Within HSE06, Mg4Pb4Te3SSe4 in P1 is found to have a calculated band gap of 1.12 eV.

Within PBEsol, a (010) slab of Y2ScAlO6 in P21/c (8.3-Å-thick slab) is found to have an ionization potential (IP) of 6.08 eV.

A (010) slab of Au2ZnAl2 in Pmmn (8.7-Å-thick slab) was studied in r2SCAN, where its average nearest-neighbor distance equals 2.543 Å, its slab thickness between the outermost nuclei equals 6.642 Å and its minimum distance between any two atoms equals 2.506 Å.

Within PBEsol, AgCu7 in Cmmm is found to have a density of states within about 0.4 eV of the Fermi energy of 0.295 states/eV per atom.